DFT results

## bct Fe3B, at 300 K
r2SCAN results
cubic forces at classical thermal displacements percent of harmonic: 14
four phonon percent of heat carrying phonons scattering: 4
tunnelling percent of conductivity: 3

## ilmenite-type MnCoO3, at 300 K
r2SCAN+U results
cubic forces at classical thermal displacements percent of harmonic: 13
four phonon percent of heat carrying phonons scattering: 5
tunnelling percent of conductivity: 1